Q: What does r²SCAN give for Ra2PbTiO6 (Fm-3m)?
A: The density is 9.11 g/cm³, the energy above competing phases is 0 meV/atom and the cohesive energy is 5.32 eV/atom.

Task: estimate the r2SCAN+U result for VMoO5F (P-1).
Answer: density 4.01 g/cm³ and energy above competing phases 19 meV/atom